Computed values

Task: estimate the MACE-MPA-0 (machine-learned potential) result for monoclinic YGaAl₄N₆ (No. 8).
Answer: volume 12 Å³ per atom